First-principles data

TaNb2Si6 (tantalum niobium silicide) (space group C222); MS1; DOS within ~0.4 eV of EF: 0.305 states/eV per atom
infinite-layer CuBaO2; optB88-vdW; DOS within ~0.4 eV of EF: 0.371 states/eV per atom
Hf2ZrTaS8 (space group C2/m), neutral Zr-on-Hf antisite, 36-atom cell; r²SCAN+D3(BJ)-ATM; DOS within ~0.4 eV of EF: 0.305 states/eV per atom
K3TiNb2O9 (space group P-3m1), neutral K vacancy (site 2 of 2), 30-atom cell; HSEsol; DOS within ~0.4 eV of EF: 0.376 states/eV per atom
Ru2CuAl3 intermetallic (space group P4/nmm); r2SCAN; DOS within ~0.4 eV of EF: 0.313 states/eV per atom
Hf2RhAu3 intermetallic (space group P4mm), Sc replacing Hf (next to 6 Au and 4 Rh), 1 of 8 replaced; LDA; DOS within ~0.4 eV of EF: 0.459 states/eV per atom
Hf6CoGa2 intermetallic (space group P-62m), Mo replacing Hf (13-fold site), doped with 5.56% molybdenum; optPBE-vdW; DOS within ~0.4 eV of EF: 0.953 states/eV per atom
Al3BN2P2 (space group P3m1), neutral P vacancy (3-fold site), 32-atom cell; r²SCAN-L; DOS within ~0.4 eV of EF: 0.111 states/eV per atom